Relaxed structures from a DFT study of an Al vacancy near the interface of SiO2 on the polar faces of Al0.25Ga0.75N

They can include metastable forms and reference structures, such as a clean host or a free molecule. Learned potentials proposed many of the starting structures, and made any amorphous part.

A periodic cell (Al39Ga118H12N150O146Si66, charge +4, net moment 1 μB), relaxed in HSE06:
531
Lattice="11.0371 11.4701 0 -11.9201 11.4701 0 0.8757 -0.6175 24.9292" pbc="T T T"
N 2.293 8.81 0.401
N -9.169 8.855 0.429
O 2.814 5.503 0.472
N -3.014 7.214 0.511
N 5.625 8.429 0.548
N 4.622 11.091 0.535
N -3.354 18.716 0.509
N -2.109 4.168 0.648
N 0.013 6.5 0.638
N -6.869 11.086 0.58
N -6.062 7.941 0.677
N -2.501 15.651 0.686
N 5.794 16.373 0.713
N 2.855 17.189 0.706
N -0.257 17.924 0.704
N 0.94 3.38 0.829
N -0.756 9.592 0.833
N -3.727 10.376 0.83
N 7.852 10.409 0.846
N 1.429 11.875 0.835
N 6.779 13.395 0.849
N -4.751 13.52 0.827
N 0.61 14.856 0.824
N -1.125 21.091 0.837
N -1.105 1.152 0.901
N -10.012 11.929 0.85
N -1.57 12.634 0.907
N -7.814 14.202 0.907
N 3.694 14.177 0.92
Ga 1.779 7.071 1.175
Ga -7.387 9.303 1.217
Ga 4.062 9.369 1.215
N -6.561 16.889 1.159
Ga -0.386 4.72 1.31
Ga -3.475 5.416 1.252
Ga -1.271 7.778 1.311
Ga -4.3 8.554 1.321
Al -10.383 10.097 1.276
Al 1.028 10.079 1.264
Ga -5.155 11.606 1.334
Ga 6.35 11.585 1.329
Ga -8.17 12.314 1.341
Ga 3.296 12.343 1.275
Ga -0.681 16.176 1.346
Ga 1.514 18.518 1.261
Ga -1.503 19.256 1.262
Ga -2.474 2.399 1.393
Ga 2.654 3.848 1.449
Ga 7.361 8.632 1.361
Al -2.019 10.89 1.435
Al 0.15 13.125 1.441
Ga -2.914 13.886 1.419
Ga 2.364 15.45 1.42
Ga -3.532 17.047 1.389
Al 4.577 17.647 1.368
Al 0.568 1.644 1.46
Al 9.53 10.903 1.461
Ga -6.099 14.701 1.518
Ga 5.464 14.656 1.486
N 4.896 6.258 1.989
N -0.312 4.716 3.248
N -3.443 5.469 3.228
N 1.965 7.011 3.151
N -1.217 7.75 3.237
N 4.108 9.232 3.188
N -7.363 9.252 3.208
N -10.354 10.012 3.189
N 1.101 9.985 3.168
N 3.287 12.336 3.249
N -3.843 16.948 3.242
N 1.545 18.503 3.243
N -1.619 19.216 3.217
N 0.637 1.663 3.313
N 2.814 4.022 3.327
N 5.118 6.201 3.296
N -4.322 8.512 3.253
N 7.192 8.508 3.27
N -2.038 10.817 3.296
N 9.469 10.817 3.319
N -5.145 11.593 3.272
N 6.338 11.57 3.278
N -8.18 12.36 3.284
N 0.189 13.124 3.298
N -2.943 13.896 3.34
N 8.541 13.891 3.331
N 2.376 15.48 3.344
N -0.728 16.176 3.275
N 4.572 17.704 3.263
N -6 14.7 3.386
N 5.472 14.691 3.392
Ga -1.149 1.152 3.946
Ga -2.096 4.226 3.924
Al 3.154 5.758 3.926
Ga 0.136 6.496 3.878
Ga -2.986 7.238 3.913
Al -6.056 8.001 3.87
Al 5.454 8.109 3.899
Al -9.081 8.777 3.886
Al 2.378 8.769 3.855
Ga -0.698 9.533 3.876
Ga -3.82 10.296 3.92
Ga 7.683 10.332 3.939
Ga -6.896 11.034 3.925
Ga 4.577 11.06 3.914
Ga -9.962 11.818 3.892
Ga 1.517 11.809 3.865
Ga -1.581 12.602 3.934
Ga 3.69 14.138 3.94
Al 5.878 16.459 3.921
Al 2.832 17.232 3.908
Ga -0.244 17.969 3.893
Ga -3.363 18.755 3.949
Ga -1.106 21.006 3.886
Ga 0.997 3.451 3.955
Ga -4.693 13.34 3.977
Ga 6.772 13.365 3.962
Ga -7.797 14.139 3.975
Ga 0.616 14.908 3.95
Ga -2.462 15.664 3.961
Al -5.492 16.387 3.981
N 3.246 5.777 5.781
N 0.199 6.467 5.827
N -2.951 7.261 5.846
N -6.056 8.04 5.769
N 5.43 8.04 5.767
N 2.412 8.742 5.77
N -0.696 9.53 5.804
N -9.97 11.831 5.819
N 1.506 11.818 5.8
N -5.569 16.458 5.822
N 5.892 16.455 5.806
N 2.801 17.237 5.8
N -0.243 17.935 5.846
N 1.972 20.226 5.802
N -1.129 21 5.815
N 1.005 3.466 5.865
N -2.027 4.23 5.857
N -3.851 10.329 5.862
N 7.636 10.327 5.874
N -6.871 11.028 5.873
N 4.606 11.017 5.863
N -1.593 12.598 5.853
N 9.89 12.602 5.864
N -4.723 13.33 5.892
N 6.759 13.321 5.888
N -7.794 14.145 5.882
N 3.681 14.128 5.868
N 0.564 14.923 5.867
N -2.464 15.699 5.875
N -3.378 18.734 5.864
Al 1.929 7.006 6.428
Al 1.505 18.465 6.427
Ga 0.626 1.636 6.488
Ga 2.783 3.972 6.472
Al -0.293 4.713 6.461
Ga -3.396 5.475 6.523
Ga 5.026 6.266 6.517
Ga -1.172 7.762 6.465
Ga -4.301 8.523 6.504
Ga 7.194 8.532 6.522
Al -7.325 9.267 6.454
Al 4.142 9.272 6.451
Ga 1.064 10.047 6.455
Ga -2.041 10.796 6.456
Ga 9.449 10.8 6.466
Al -5.147 11.57 6.493
Al 6.33 11.575 6.49
Ga -8.212 12.322 6.492
Ga 3.262 12.325 6.479
Ga 0.188 13.101 6.477
Ga -2.925 13.874 6.473
Ga 8.546 13.884 6.465
Ga -6.011 14.664 6.518
Ga 5.462 14.67 6.489
Ga 2.354 15.441 6.459
Al -0.712 16.179 6.469
Ga 4.579 17.729 6.505
Ga -1.586 19.234 6.486
Ga 0.632 21.52 6.471
Ga -3.811 16.953 6.551
N -0.286 4.68 8.333
N 1.941 6.972 8.309
N 4.186 9.24 8.35
N -0.724 16.148 8.338
N 1.5 18.441 8.316
N 0.663 1.591 8.416
N 2.82 3.935 8.386
N -1.187 7.781 8.399
N -7.288 9.245 8.357
N -10.399 10.109 8.421
N 1.08 10.102 8.407
N -2.028 10.777 8.378
N 9.452 10.777 8.386
N -5.15 11.592 8.376
N 6.326 11.586 8.374
N -8.237 12.37 8.428
N 3.24 12.364 8.421
N 0.22 13.054 8.408
N -2.932 13.864 8.376
N 8.545 13.866 8.373
N -6.044 14.71 8.444
N 5.433 14.707 8.432
N 2.38 15.399 8.384
N -1.627 19.253 8.416
N -3.433 5.453 8.462
N -6.407 6.256 8.486
N 5.07 6.256 8.482
N -4.334 8.493 8.454
N 7.146 8.492 8.463
N -3.871 16.925 8.476
Ga 2.39 8.77 8.923
Al 3.685 14.156 8.942
Ga 1.952 20.239 8.917
Ga 1.036 3.402 9.049
Ga -2.055 4.176 9.027
Ga 3.281 5.7 9.04
Ga 0.129 6.474 8.95
Ga -3.808 10.293 9.004
Ga 7.67 10.299 9.013
Ga -6.908 11.051 9.034
Ga 4.568 11.053 9.03
Ga -1.597 12.578 8.981
Ga 9.877 12.583 8.982
Ga -4.699 13.386 9.037
Ga 6.774 13.39 9.027
Al -7.797 14.157 8.95
Ga 0.605 14.867 9.042
Ga -2.486 15.642 9.032
Ga 2.847 17.165 9.036
Ga -0.305 17.942 8.956
Ga -2.953 7.248 9.104
Ga -0.688 9.548 9.085
Al 1.528 11.847 9.052
Al -9.95 11.852 9.064
Al -5.589 16.433 9.149
Al 5.888 16.43 9.139
Ga -3.389 18.723 9.123
Ga -1.127 21.022 9.098
Al -6.046 8.015 9.152
Al 5.43 8.022 9.156
N 2.369 8.693 10.848
N -7.826 14.205 10.775
N 3.656 14.203 10.773
N 1.929 20.162 10.837
N -2.037 4.111 10.932
N 0.168 6.493 10.866
N -3.771 10.299 10.911
N 7.706 10.297 10.92
N -1.609 12.592 10.874
N 9.867 12.591 10.874
N -2.476 15.58 10.93
N -0.271 17.962 10.873
N 0.997 3.316 10.985
N 3.21 5.734 11.008
N -2.93 7.246 11.035
N -6.939 11.028 11.008
N 4.537 11.028 11.008
N -9.912 11.866 11.007
N 1.565 11.863 10.994
N -4.657 13.392 10.975
N 6.819 13.388 10.967
N 0.561 14.785 10.977
N 2.775 17.2 11.011
N -6.124 8.079 11.135
N 5.35 8.085 11.131
N -0.637 9.586 11.074
N -5.599 16.409 11.095
N 5.884 16.406 11.092
N -3.374 18.716 11.052
N -1.079 21.057 11.084
Al 1.883 6.963 11.198
Al 1.45 18.431 11.187
Ga -0.277 4.679 11.537
Ga -5.117 11.583 11.515
Ga 6.36 11.587 11.52
Ga -8.1 12.481 11.524
Ga 3.374 12.482 11.508
Ga -0.711 16.145 11.532
Al 0.555 1.54 11.564
Ga 2.755 3.899 11.646
Al -7.525 9.333 11.644
Ga -10.283 10.054 11.584
Ga 1.189 10.059 11.587
Ga -2.033 10.837 11.552
Ga 9.443 10.838 11.562
Al 0.121 13.014 11.555
Al -2.884 13.844 11.557
Al 8.588 13.842 11.55
Ga -6.094 14.555 11.575
Ga 5.387 14.558 11.579
Ga 2.318 15.369 11.648
Ga -3.311 5.414 11.669
Ga -1.141 7.745 11.745
Ga -4.249 8.544 11.669
Ga 7.226 8.546 11.683
Al 3.949 9.341 11.655
Ga -3.751 16.879 11.671
Ga 4.98 6.225 11.798
Ga 4.545 17.686 11.81
Ga -1.575 19.214 11.752
O -6.867 13.42 13.011
O 4.637 13.458 13.026
O -8.798 9.699 13.089
O 2.664 9.724 13.109
O 0.224 0.929 13.167
H 2.817 3.793 13.166
O -0.188 12.414 13.165
O -2.585 13.603 13.242
O 8.868 13.594 13.236
H 2.366 15.263 13.17
O -0.106 5.156 13.269
H -0.931 7.854 13.264
O -4.968 11.397 13.279
O 6.476 11.383 13.285
O -0.55 16.602 13.269
H -1.372 19.32 13.271
O -2.79 5.279 13.386
O -3.922 8.914 13.427
O 7.521 8.908 13.448
O -3.238 16.687 13.383
O 4.971 6.065 13.619
O 4.558 17.487 13.632
O -2.375 11.039 13.693
O 9.068 11.032 13.706
Si -1.602 12.549 13.944
Si 9.846 12.54 13.947
Si -3.956 10.403 14.011
Si 7.484 10.399 14.032
Si -1.407 5.233 14.204
Si -1.852 16.679 14.199
O 3.228 7.674 14.642
Si -6.739 13.702 14.627
Si 4.748 13.724 14.646
O 2.869 19.135 14.641
Si -8.475 9.236 14.665
Si 2.975 9.257 14.691
O -5.57 14.847 14.758
O 5.923 14.858 14.819
O -7.103 10.032 14.888
O 4.367 10.011 14.927
Si 4.114 6.342 14.953
Si 3.724 17.791 14.979
O -8.215 14.139 15.118
O 3.264 14.153 15.123
O -1.341 3.972 15.207
O 2.988 5.193 15.196
O -1.389 6.519 15.225
O -1.768 15.45 15.239
O 2.57 16.672 15.247
O -1.866 17.993 15.181
O -0.866 1.433 15.482
O -4.535 10.458 15.527
O -6.319 12.453 15.544
O 5.139 12.456 15.55
O -1.28 12.907 15.482
O 1.133 3.208 15.635
O 6.904 10.46 15.551
O 0.705 14.699 15.72
Si 2.663 3.716 15.769
O -9.645 9.476 15.755
O 1.849 9.529 15.824
Si -6.086 10.884 15.807
Si 5.357 10.893 15.849
Si 2.247 15.193 15.822
O -4.21 17.008 15.893
Si -0.425 2.927 15.991
O -3.717 5.532 15.954
Si -0.859 14.398 16.022
Si -4.834 15.495 16.057
Si 6.678 15.492 16.115
O 5.007 6.542 16.333
Si -2.534 6.618 16.34
Si -3.021 18.086 16.285
O -6.411 6.519 16.358
O 8.558 8.201 16.527
O -2.867 8.21 16.567
O -1.068 21.031 16.598
O -0.594 9.622 16.692
O -3.819 14.434 16.735
O 7.697 14.425 16.77
O -6.029 15.692 17.138
Si 0.462 20.751 17.08
Si 0.943 9.375 17.172
O 5.503 15.692 17.215
O 2.934 3.764 17.341
Si 9.415 9.326 17.329
O -6.522 10.498 17.303
O 4.882 10.549 17.35
Si -2.042 9.342 17.386
O 2.571 15.217 17.384
O -0.843 3.036 17.564
Si 5.555 5.719 17.649
O 8.585 10.691 17.626
O -1.335 14.472 17.584
O -2.922 10.678 17.675
Si 5.156 17.191 17.707
O -2.502 17.59 17.743
O -2.015 6.159 17.812
O 0.564 19.288 17.817
O 1.067 7.922 17.939
Si -2.387 2.918 18.088
Si -2.89 14.379 18.067
O -10.104 10.394 18.173
O 1.41 10.512 18.252
O 6.875 6.218 18.506
O -4.555 6.22 18.573
Si 3.092 4.57 18.699
O 4.356 5.582 18.72
Si 2.683 16.044 18.739
Si -6.572 10.947 18.839
O 3.935 17.077 18.752
O -2.099 20.305 18.827
O -1.632 8.868 18.892
Si 4.928 11.005 18.894
Si 8.019 11.476 18.947
O -3.098 13.012 18.886
O 8.489 13.006 18.885
O 1.362 16.954 18.949
Si -3.535 17.184 18.914
O 1.798 5.504 18.967
Si -3.042 5.715 18.979
Si -3.5 11.462 18.988
O -7.489 12.292 18.978
O -2.87 4.107 19.1
O 4.018 12.331 19.122
O -3.389 15.57 19.077
O -5.074 11.359 19.235
O 6.444 11.424 19.157
Si 0.888 18.472 19.199
Si 1.408 7.038 19.269
O 1.971 1.114 19.715
O 3.341 3.363 19.742
O -7.082 9.666 19.708
Si -10.303 11.007 19.658
O 4.466 9.715 19.797
Si 1.233 11.051 19.778
O 2.904 14.869 19.813
Si -8.473 13.23 19.87
O 2.072 19.274 19.941
O 2.657 7.749 20.007
O 1.649 12.591 20.017
Si 9.897 9.773 20.149
O 11.148 10.776 20.148
Si 3.12 13.298 20.075
Si -1.547 9.822 20.203
O -0.295 10.825 20.222
O -0.388 18.301 20.218
O 0.157 6.881 20.334
O 8.611 10.721 20.259
O -2.841 10.763 20.304
O -3.055 17.863 20.307
O -2.518 6.384 20.384
Si -8.265 9.072 20.643
Si 3.291 9.063 20.692
O -9.349 10.274 20.745
O 2.134 10.183 20.811
Si -1.253 7.12 21.049
Si -1.762 18.547 21.002
O -1.449 8.688 21.348
O -1.941 20.125 21.298
O -7.864 13.138 21.364
O 3.884 13.364 21.5
O -6.399 10.921 22.061
O 5.365 11.231 22.05
O -7.899 8.567 22.161
O 3.657 8.602 22.241
Si -6.836 12.42 22.317
O -5.416 13.196 22.52
Si 4.805 12.632 22.568
O -1.793 17.934 22.559
O -1.229 6.521 22.695
O 6.137 8.626 22.943
Ga -4.765 14.748 22.957
O -5.307 8.612 23.148
O 1.688 7.176 23.166
O 4.913 15.67 23.214
O -2.68 4.102 23.333
O 0.069 4.204 23.276
O -0.497 15.806 23.294
O 2.303 16.196 23.339
O 1.053 18.839 23.303
O -1.26 1.899 23.356
O -4.047 6.265 23.391
O -1.716 13.396 23.381
O 5.988 13.412 23.364
O 1.594 0.924 23.504
Si 2.688 8.373 23.517
Ga -5.526 10.327 23.515
Ga 6.041 10.366 23.454
O 1.11 12.332 23.48
O -3.236 15.442 23.489
O -4.391 17.732 23.453
O 4.244 18.078 23.538
Si 2.256 19.865 23.514
Ga 0.561 5.878 23.637
O -2.75 8.366 23.564
O 8.73 8.379 23.608
O -9.374 9.921 23.643
O -1.201 10.385 23.593
O 10.38 10.363 23.574
O -3.801 10.943 23.585
O 7.769 10.911 23.578
Si -2.531 6.797 23.722
O 1.966 9.828 23.659
O 3.694 12.076 23.709
O -7.74 12.229 23.711
Ga 6.582 15.186 23.689
O -6.316 15.345 23.662
Ga 0.754 17.075 23.664
Si -2.865 18.293 23.69
Ga -0.15 0.599 23.846
Si -1.279 3.432 23.767
Si -5.325 7.22 23.832
Si 6.355 7.344 23.782
Si -1.701 14.925 23.809
Si 3.765 16.547 23.832
O 5.019 6.419 23.885
Ga -0.627 12.062 23.854
Si -2.667 9.902 23.99
Si 8.915 9.918 24.005
Si 2.276 11.393 24.005
Si -9.147 11.467 24.022
Si 5.129 5.014 24.629
H 1.847 2.704 24.737
H 0.039 9.076 24.746
H -3.845 12.794 24.739
H 1.524 14.229 24.73
H -0.312 20.56 24.746
H 7.611 12.749 24.755
H -6.953 13.564 24.821
H 4.677 13.606 24.837
